First-principles data

According to SevenNet-l3i5 (machine-learned potential), monoclinic Co3Rh (No. 11) has a bulk modulus of 218 GPa.